Computed values

Q: What does HSE06, as a correction to r²SCAN+rVV10 give for the (100) face of Y$_4$C$_3$ (space group I$\bar{4}$3d, no. 220)?
A: The HSE06 ionisation potential (IP) is 3.35 eV and the HSE06 electron affinity is 2.27 eV.

Task: estimate the HSE06, as a correction to r²SCAN+rVV10 result for the (0001) face of ilmenite-type LiAsO$_3$ (space group R$\bar{3}$, no. 148) (against: InP).
Answer: HSE06 ionisation potential (IP) 7.56 eV and HSE06 electron affinity 1.70 eV